Compound  Symmetry  Case  Theory  Nearest-neighbor distance of Na at the dislocation core, charge state +1 [angstrom]  net atomic charge of Na at the dislocation core from Löwdin population analysis, charge state +1 [e]  Distance from the dislocation core center to the most stable site, q = +1 [angstrom]  ΔV/V (Voronoi) of its most favorable site in the clean core (q = +1) [%]
zinc monoxide  #186  Na_i at a perfect screw dislocation on the basal plane, Burgers vector 1/3⟨11-20⟩, line along ⟨11-20⟩, core structure: shuffle set, in the middle of a six-membered ring, one defect per 12.9 Å of line  r2SCAN  2.07  0.67  1.3  -0.7